Computed values

Task: estimate the r2SCAN+rVV10 result for the band of the N-C stretch of CH2 bonded to C and N (mixed with the C-C stretch of CH3 bonded to C; rock of CH3 bonded to C; the lower in wavenumber of 2 such; one mode per cell) at the reacting site before the step N-Hf(NH2)(NEtMe)2* + NH3 → N-Hf(NH2)2(NEtMe)* + HNEtMe (earlier: Hf(NEtMe)4 binds at N-H and loses NEtMe as HNEtMe, then NH3 replaces the grafted group's NEtMe with NH2, releasing HNEtMe) on (0001)-oriented β-Si<sub>3</sub>N<sub>4</sub> with 6.0 NH<sub>2</sub> and 6.0 NH surface species per nm² (1.5 nm² cell) (remark: not checked against measurements).
Answer: absolute IR intensity A per cell (E-field perpendicular to the surface) 0.7 km/mol

Q: What does rev-vdW-DF2 give for the band of the bend of CH bonded to two C and Ru (the 5th highest in wavenumber of 6 such; one mode per cell) at the reacting site before the step C5H5* → C5H4* + H* (earlier: Cp is adsorbed alone) on pristine Ru(0001) (1.0 nm² cell) (remark: not checked against measurements)?
A: The absolute IR intensity A per cell (E-field perpendicular to the surface) is 0.0 km/mol.

Q: What does GGA-PBEsol give for the band of the O-H stretch of OH bonded to Ru and Si (one mode per cell) at the reacting site before the step O-Ru(C5H5)* + H2O → O-Ru(OH)* + CpH (earlier: RuCp2 binds at O-H and loses Cp as CpH) on α-cristobalite SiO2(101) with 4.9 single silanols per nm² (1.6 nm² cell) (remark: not checked against measurements)?
A: The absolute IR intensity A per cell (E-field perpendicular to the surface) is 7.7 km/mol.

Q: What does GGA-PBEsol give for the band of the bend of CH bonded to two C and Ru (mixed with the C-C stretch of CH bonded to two C and Ru; the 2nd highest in wavenumber of 4 such; 2 modes per cell) at the reacting site after the step O-H* + Ru(EtCp)(dmpd) → O-Ru(EtCp)* + Hdmpd (dmpd = 2,4-dimethylpentadienyl) on hydroxylated monoclinic HfO2(-111), with 2.3 terminal OH and 2.3 bridging OH per nm² (1.3 nm² cell) (remark: not checked against measurements; the product may have lower forms)?
A: The absolute IR intensity A per cell (E-field perpendicular to the surface) is 0.1 km/mol.

Task: estimate the r2SCAN+rVV10 result for the band of the twist of SiH2 bonded to Ge and Si (mixed with the wag of SiH2 bonded to Ge and Si; one mode per cell) at the reacting site after the step Si2H6(g) → Si2H5* + H* (at the two atoms of one dimer (bare Si and bare Ge)) on clean Si(001)-2×1 (2.4 nm² cell) (remark: not checked against measurements; the product may have lower forms).
Answer: absolute IR intensity A per cell (E-field perpendicular to the surface) 0.5 km/mol

Q: What does rev-vdW-DF2 give for the band of the antisymmetric deformation of CH3 bonded to O (2 modes per cell) at the reacting site before the step OMe* → O* + CH3* (earlier: OMe is adsorbed alone) on pristine Rh(111) (1.0 nm² cell) (remark: not checked against measurements)?
A: The absolute IR intensity A per cell (E-field perpendicular to the surface) is 0.0 km/mol.

Task: estimate the rev-vdW-DF2 result for the band of the antisymmetric C-H stretch of CH3 bonded to C (one mode per cell) at the reacting site before the step Et* → CH2=CH2* + H* (earlier: Et is adsorbed alone) on pristine Mo(110) (1.1 nm² cell) (remark: not checked against measurements).
Answer: absolute IR intensity A per cell (E-field perpendicular to the surface) 0.0 km/mol

Q: What does GGA-PBEsol give for the band of the bend of OH bonded to Ga and In (the 3rd highest in wavenumber of 4 such; 2 modes per cell) at the reacting site before the step O-H* + O-AlCl2* → (O)2AlCl* + HCl (earlier: AlCl3 monomer binds at O-H and loses Cl as HCl) on amorphous InGaZnO<sub>4</sub> with 6.9 OH/nm² (1.2 nm² cell) (remark: not checked against measurements; one small patch, and a learned potential made the glass; other bonds also changed, which the equation doesn't show)?
A: The absolute IR intensity A per cell (E-field perpendicular to the surface) is 22 km/mol.

Q: What does GGA-PBEsol give for the band of the symmetric Ir-O stretch of O bonded to two Ir and Ru (one mode per cell) at the reacting site after the step RuCp2 → Ru(C5H5)* + C5H5* on (2×2)-O/Ir(111), 0.25 ML in fcc hollow sites (1.0 nm² cell) (remark: not checked against measurements; the product may have lower forms)?
A: The absolute IR intensity A per cell (E-field perpendicular to the surface) is 0.1 km/mol.

Task: estimate the GGA-PBEsol result for the band of the skeletal bend at C bonded to O and Ru (mixed with the skeletal bend at C bonded to three C and Ru; skeletal bend at Ru bonded to six C and O; the 3rd highest in wavenumber of 3 such; one mode per cell) at the reacting site after the step Ru(dmbd)(CO)3 → Ru(dmbd)(CO)2* + CO (dmbd = 2,3-dimethylbutadiene) on hydroxylated α-Al2O3(0001), with 15.3 bridging OH per nm² (1.4 nm² cell) (remark: not checked against measurements; the product may have lower forms; less sure, as it couples to atoms that were held).
Answer: absolute IR intensity A per cell (E-field perpendicular to the surface) 0.0 km/mol